Compound & Case & Theory & Length of the new Si-Si bond in the product [Å] & Final-state H–Si bond length (new bond) [angstrom] \\
\hline
otherwise Cl-covered Si(001)-2×1 & reaction SiHCl3(g) → SiCl3* + H* (dissociative adsorption) at the two atoms of one dimer (bare Si and bare Si), 2.36 nm² cell & r2SCAN+rVV10 & 2.35 & 1.49 \\